{"compound": "double perovskite barium magnesium tungstate", "method": "r2SCAN0", "calculated direct band gap [eV]": 5.55, "crystallographic density Dx [g/cm3]": 7.31, "formation energy ΔEcp relative to the most competing phases [meV atom⁻¹]": -52}
{"compound": "Fe5B2", "space_group": "Cmmm, orthorhombic", "method": "DFT (r2SCAN)", "total magnetic moment per atom [μB per atom]": 1.74}